WTe2, sheet
functional: HSEsol
calculated bandgap: 1.70 eV

Si8C7Ge (Pm)
functional: PBEsol
density of electronic states g(E) within roughly 0.4 eV on either side of the Fermi level: 0.078 states/eV per atom